Within RPBE//r2SCAN+rVV10, the reaction AsH2C(CH3)3(g) + CH3* → AsHC(CH3)3* + CH4(g) (exchange with a surface group; the molecule's H atom bonds to the surface group's C atom, and the rest of the molecule stays on the surface) at a surface In atom on otherwise clean InP(110) (a neighbouring P bears H, 1.47 nm² cell) (remark: not checked against measurements) is found to have an adsorption energy before reaction (negative if bound) of -0.10 eV, a reaction energy ΔE, separated reactants → separated products of -0.74 eV, an E(adsorbed products) − E(separated reactants), before desorption of -0.55 eV and a product desorption energy of -0.19 eV.

An O atom (bonded to 2 In and 2 Ga; 3.11 Å from the defect) at an O vacancy (charge +2; the missing O was bonded to 2 In, 1 Ga and 1 Zn; nearest metals In at 2.1 Å, Ga at 2.4 Å, In at 2.7 Å, Zn at 2.7 Å and In at 3.5 Å) in amorphous oxide with a metal composition of In:Ga:Zn = 2:1:1 was studied in r2SCAN (remark: such values missed their lab check; a learned potential made the glass), where its C_Q(¹⁷O) equals 3.36 MHz and its η_Q equals 0.58.

Within r2SCAN+rVV10, the reaction O-SiH(OH)2* + H2O → O-Si(OH)3* + H2 (co-reactant's ligand exchange; following O-H* + SiH(NMe2)3 → O-SiH(NMe2)2* + HNMe2 and then O-SiH(NMe2)2* + H2O → O-SiH(NMe2)(OH)* + HNMe2 and then O-SiH(NMe2)(OH)* + H2O → O-SiH(OH)2* + HNMe2; the grafted Si is bonded to one O of the surface) on α-cristobalite SiO2(101) surface with 4.9 single silanol groups/nm² (slab area 1.63 nm² per cell) is found to have a lower limit on ν_i of the TS imaginary mode of 930 cm⁻¹.

Within PBE0-D3(BJ)//ωB97X-D3(BJ), the gas-phase conversion of ScBr2F to ScBrF2 via protonolysis by HF with release of HBr (remark: the same calculation in ωB97M-V missed its lab check on transition metals' reaction enthalpies) is found to have an enthalpy change from reactants to products at 298 K of -13.6 kJ mol⁻¹.

Substitutional Te on the Si site at a perfect screw dislocation in silicon (Fd-3m) (Burgers vector 1/2⟨110⟩, line along ⟨110⟩, core structure: glide set, reconstructed with a double period, one defect per 15.4 Å of line) was studied in HSE06 on r2SCAN geometries (remark: not checked against measurements), where its most stable charge state at the dislocation core with the Fermi level at mid-gap equals 1 e, its equilibrium charge state q in the bulk for E_F = E_VBM + E_g/2 equals 2 e, its ε(+1/0) − E_VBM,bulk at the core equals 0.65 eV, its Fermi level above the bulk VBM at which the defect in the bulk changes between charge states +2 and +1 equals 0.76 eV and its Fermi level above the bulk VBM at which the defect in the bulk changes between charge states +1 and 0 equals 1.02 eV.

The complex formed by Hf-site Lu and Hf-site Lu in baddeleyite-type hafnium oxide (charge -1, spin 1/2, about C1 symmetry, nucleus: O with 2 Hf at 2.01 to 2.03 Å and 1 Lu at 2.25 Å, 2.79 Å from the atom with the most spin) was studied in r2SCAN on HSE06 geometries (remark: this charge is never the stable one), where its nuclear quadrupole coupling constant of ¹⁷O equals 1.16 MHz and its ∫(ρ↑ − ρ↓) dV over the atom's Voronoi cell equals 0.037 electrons.

Mn substituting for Ni at the coincidence interface of NiAl(110) with N-terminated wurtzite AlN(000-1) (one solute atom per 0.93 nm², with AlN strained 3.7% and -2.7% to fit a 8:11 surface-cell match at 12.4° rotation) was studied in r2SCAN (remark: not checked against measurements; an idealized interface, with no sites tried inside the AlN), where its E_seg at the most stable segregation site, relative to a substitutional site in bulk NiAl (negative if bound) equals -1.21 eV.

an extra Co atom in amorphous SiO2 of low density (charge +1, mean over cells) was studied in HSE06 on r2SCAN geometries (remark: not checked against measurements; the glass is a bond-switching model), where its diffusion barrier for 10 Å of travel starting at the global-minimum site equals 0.67 eV.

Within r2SCAN with HSE06 band edges, Re on Sn's site in Zn2SnO4 (P4122) (remark: spin-orbit coupling matters here, and is left out; less sure for a partly filled d or f shell; the host's gap may be too narrow) is found to have a trap level E_t − E_v (2+/3+) of 1.09 eV, a trap depth E_c − E_t (2+/3+) of 2.18 eV, a trap level E_t − E_v (+/2+) of 1.72 eV, a trap depth E_c − E_t (+/2+) of 1.55 eV, a trap level E_t − E_v (0/+) of 2.45 eV and a trap depth E_c − E_t (0/+) of 0.82 eV.

The recoil ejection of SiF from the surface of F- and NH-bearing β-Si3N4(0001) (6.0 and 6.0 per nm² respectively) (kick 50° from the outward normal at a random open azimuth to the group SiF as a whole, which has 3 Si-N bonds to the surface and whose Si lies 1.28 Å below the highest atom, 1.50 nm² cell at 0 K, one trajectory after a recoil of 27.73 eV) was studied in r2SCAN molecular dynamics, where its max. displacement in the slab as the SiF group gets clear equals 1.53 Å.

Within r2SCAN, interstitial In near the interface of amorphous Al2O3 on amorphous InGa3Zn2O8 (5.7 Å into the amorphous InGa3Zn2O8 from interface 2, bonded to 6 O at charge +3, bonded to 1 In + 3 O at charge +1, Fermi level at the VBM of amorphous InGa3Zn2O8, against tetragonal In) (remark: one site in one model; not checked against measurements) is found to have a defect formation energy in charge state +1 of -1.38 eV.

An In atom (bonded to 6 O at 2.13 to 2.38 Å) in In2O3 (amorphous) (melt-quench model no. 5, without defects) was studied in r2SCAN (remark: such values missed their lab check, which had only other elements; a learned potential made the glass), where its indium-115 quadrupolar coupling C_Q equals 167 MHz and its η_Q equals 0.21.